We ran r²SCAN+rVV10 on an isolated slab with 6 metal-atom layers built from bulk ferroelectric Pca21 Hf₀.₅Zr₀.₅O₂ in the (001) orientation (P along c, Hf/Zr alternating planes, 1×2, +P face capped with 2 OH⁻ and −P face with 2 H⁺, 2×In_Hf and 1×V_O per 53 Å² cell, dopants in the topmost cation layer at the OH⁻-capped +P face) (remark: not checked against measurements; includes a lasting rearrangement of the host) and found that its solution energy (taking up bixbyite In2O3 and giving off monoclinic HfO2) is 0.016 eV per In. We ran LDA on r²SCAN+rVV10 geometries on an isolated slab with 6 metal-atom layers built from bulk ferroelectric Pca21 ZrO₂ in the (001) orientation (polar direction c, 1×2 lateral cell, positive face capped with 2 OH⁻ and negative face with 2 H⁺, 2 In atoms on the Zr sublattice and 1 vacant O site per 53 Å² cell, dopants confined to the outermost cation layer of the negative-polarity face) (remark: not checked against measurements) and found that its solution energy (taking up bixbyite In2O3 and giving off monoclinic ZrO2) is -0.260 eV per In. When an unsupported (0001) slab of corundum-type α-Al₂O₃ (space group R3̄c) containing 7 cation layers (indexed on a 4.8 × 4.8 × 13.0 Å cell, 2×2 supercell, clean, 1 In substituting for Al per 78 Å² cell in the outermost cation layer) is calculated with one-shot HSE06 on r²SCAN+rVV10 orbitals and geometries (remark: not checked against measurements), the solution energy (taking up bixbyite In2O3 and giving off corundum) is 0.765 eV per In.